Simulation summary

Task: estimate the DFT-HSE06 result for LaLiTe2 in R-3m, #166.
Answer: theoretical E_g (direct) 2.677 eV

Q: What does r2SCAN+D3(BJ)-ATM give for At4Ca4ClF3 in I-42m, #121?
A: The average volume per atom is 27.4 Å^3/atom.

Task: estimate the SG4 result for IrMoV2 in Fm-3m, #225.
Answer: heat of formation -0.35 eV atom⁻¹

Q: What does DFT-HSE06 give for ordered Hf0.25Ti0.75Zn in I4/mmm, #139?
A: The average volume per atom is 16.2 Å^3/atom.

Task: estimate the DFT-HSE06 result for barium orthogermanate in Fddd, #70.
Answer: speed of sound (shear waves, polycrystal) 1.963 km s⁻¹ and Θ_D (elastic) 249.2 K

Task: estimate the DFT-r2SCAN result for BeBr4Cu2 in I-42m, #121.
Answer: conduction-band effective mass 0.28 m_e

Task: estimate the DFT-PBEsol result for LuNbS4 in P2/c, #13 (remark: without LO-TO splitting).
Answer: ω_max(Γ) 428 cm-1

Task: estimate the DFT-HSE06 result for stannite copper cadmium tin sulfide in I-42m, #121 (+2.4% uniaxial strain along [100]).
Answer: theoretical E_g (direct) 1.150 eV, energy relative to the unstrained structure 1.690 meV per atom and σ (uniaxial, tension positive) 1.081 GPa
Experiment gives unstrained Cu2CdSnS4 (tetragonal, I-42m) a band gap of 1.38 eV.